rhombohedral Al7P4As3 (space group R3m) / GGA-PBE / lattice parameter along the a axis: 3.961 Å / c lattice constant: 67.92 Å
face-centered cubic Cu(111) surface, film thickness 8.4 Å / MEAM (force field) / surface energy σ: 1.17 J m⁻²; vs measured: Cu (Fm-3m): mean surface energy = 1.65 J/m² (solid-vapour)
trigonal TiPdGe (space group P31m), neutral germanium vacancy (VGe) (next to 6 Pd and 3 Ti), 27-atom supercell, elemental reference states / GGA-PBE (remark: doubtful: it includes the strain energy of another functional's geometry) / formation energy: 0.48 eV
t-HfO2(100) surface, film thickness 10.7 Å / HSE06@PBE / calculated band-gap energy: 5.45 eV; vs measured: bulk HfO2 (phase not stated): band gap = 5.6 eV
rhombohedral NaLiNb2O6 (space group R3) / GGA-PBEsol / incompressibility: 105 GPa
tetragonal Sc2Au2SnGe (space group P-4m2) / r²SCAN / isotropic shear modulus μ (Hill approximation): 48.67 GPa / E_VRH: 126.2 GPa / mixing energy relative to ScAuSn and ScAuGe in the F-43m structure: 14.76 meV atom⁻¹ / Poisson's ratio (Hill): 0.297 / polycrystalline longitudinal sound velocity: 4.389 km/s / S-wave velocity of the polycrystalline material: 2.359 km/s
rhombohedral CsBrF6(11-20) surface (space group R-3), film thickness 11.9 Å / PBE+D3 / VBM depth below vacuum: 8.24 eV
tetragonal Al3Sn (space group I4/mmm), neutral aluminum vacancy (VAl) (site 2 of 2), supercell of 32 atoms, under aluminum-rich conditions / r²SCAN / formation energy: -0.10 eV
ferroelectric LiTaO3(11-20) surface (space group R3c), film thickness 7.7 Å / PW91 / VBM depth below vacuum: 7.07 eV
rhombohedral ordered Sc0.75Al0.25N (space group R-3m) / r²SCAN / lattice parameter along the a axis: 3.117 Å / c lattice constant: 30.41 Å / mass density: 4.242 g/cm3 / nearest-neighbor distance averaged over all atoms: 2.188 Å / minimum interatomic distance: 2.121 Å
orthorhombic BaCaTi2O6 (space group Amm2), neutral titanium vacancy (VTi), 30-atom supercell, elemental reference states / GGA-PBE / formation energy: 11.48 eV
hexagonal TaVS4 (space group P-6m2), substitutional antimony on the tantalum site (Sb_{Ta}), substitution level 1/4 / rev-vdW-DF2 (remark: doubtful: it includes the strain energy of another functional's geometry) / substitution energy: 4.76 eV